Computed values

ZrRuCoGa (space group P-42m) by WC (remark: doubtful: it includes the strain energy of another functional's geometry) => E_form -0.54 eV/atom